Q: What does r²SCAN with a full core hole give for an O atom (neighbours Zn at 2.14 Å (which has 4 O), In at 2.28 Å (6 O), In at 2.30 Å (6 O), In at 2.33 Å (6 O), In at 2.42 Å (6 O)) in InGaZnO4 quenched into the amorphous state at 3 K ps⁻¹ (defect-free, melt-quenched sample 4, broadened by 1 eV, energy scale aligned to the experimental peak of ZnO) (remark: such values missed their lab check; a learned potential made the glass)?
A: The O K-edge absorption onset at a cross section of 0.25 Mb is 531.75 eV, the O K-edge XAS centroid (528–548 eV) is 537.67 eV and the energy of the absorption maximum in the single-peaked O K-edge spectrum is 533.5 eV.